First-principles data

Task: estimate the DFT-r2SCAN result for LaNi4Ge2 (I4/mcm).
Answer: number of electrons in occupied 5d states per La atom 2.4, centroid of the occupied La 5d PDOS (E_F = 0) -2.93 eV, number of electrons in occupied 4f states per La atom 0.3, centroid of the occupied La 4f PDOS (E_F = 0) -1.90 eV, number of electrons in occupied 3d states per Ni atom 8.9 and centroid of the occupied Ni 3d PDOS (E_F = 0) -1.93 eV

Task: estimate the DFT-r2SCAN result for SrNi2Al5 (Immm).
Answer: elastic shear modulus 59.0 GPa, tensile modulus 143 GPa, ν 0.21, calculated density 4.06 g/cm^3, hydrostatic bulk modulus 82.6 GPa and A_U 0.23

Q: What does DFT-HSE06 give for Cu3TaTe4 (P-43m, #215)?
A: The theoretical bandgap is 1.72 eV.

Q: What does DFT-r2SCAN give for PdV3O9 (C2/c)?
A: The electron density-of-states effective mass is 1.5 m₀, the N_c at 300 K is 4.7e+19 cm⁻³, the energy difference from the first conduction band to the next with the same spin is 0.06 eV, the valence-band hole effective mass is 4.0 m₀, the valence band DOS mass is 3.9 m₀ and the effective density of states in the valence band at 300 K is 1.9e+20 cm⁻³.

Task: estimate the r2SCAN+rVV10 result for CeLa5P6 (C2/m, #12).
Answer: ΔH_f -1.81 eV per atom

Task: estimate the DFT-r2SCAN result for Au2ScY3 (Pmc21, #26).
Answer: imaginary part of the interband dielectric function at 0.5 eV 40, imaginary part of the interband dielectric function at 0.75 eV 25, imaginary part of the interband dielectric function at 1 eV 27, imaginary part of the interband dielectric function at 1.25 eV 24, imaginary part of the interband dielectric function at 1.5 eV 22 and imaginary part of the interband dielectric function at 2 eV 17

Q: What does r2SCAN+U give for Br8In2SrU (P-1, #2)?
A: The local magnetic moment on U is 1.97 μ_B.

Q: What does r2SCAN+SOC give for CoGaZn (Pmmm, #47)?
A: The Co orbital moment for magnetization along the c axis is 0.049 μ_B and the Co orbital magnetic moment (spin quantization axis along a) is 0.044 μ_B.